Simulation summary

Crystal	System	Theory	Arsenic–germanium distance for the 2 closest germanium neighbors [Å]	d(As–Ge) for the 3rd nearest Ge atom [Å]	4th shortest As–Ge interatomic distance [Å]	5th shortest As–Ge interatomic distance [Å]	6th shortest As–Ge interatomic distance [Å]
Ge	interstitial As atom, charge state -1	r²SCAN	2.38	2.40	3.08	3.13	3.20